Formula	System	Method	Remark	Sb 3d core-level shift relative to the perfect crystal [eV]	Initial-state contribution to the Sb 3d core-level shift relative to the perfect crystal [eV]	Final-state contribution to the Sb 3d core-level shift relative to the perfect crystal [eV]
GaSb	gallium vacancy (VGa), charge -3, atom: Sb with 3 Ga at 2.63 to 2.64 Å, 2.3 Å from the defect	r2SCAN ΔSCF	such values missed their lab check, which had only other elements; one k-point can split like atoms by about 0.3 eV	-1.08	-1.06	-0.02